crystal, system, theory, remark, standard Gibbs energy change at 25 °C [kJ/mol]
"aqueous conversion of [In(C2H4N4)(H2O)5]³⁺ (octahedral, singlet, ligand bound by 1 ring N, protonated at ring N) to [In(C2H4N4)(H2O)6]³⁺ (pentagonal bipyramidal, singlet, ligand bound by 1 ring N, protonated at ring N)", "balanced by liquid water; ligand, in any protonation state: 3-amino-1,2,4-triazole", PBE0-D3(BJ)/SMD//B3LYP-D4 with no outer waters, not checked against measurements, 24.8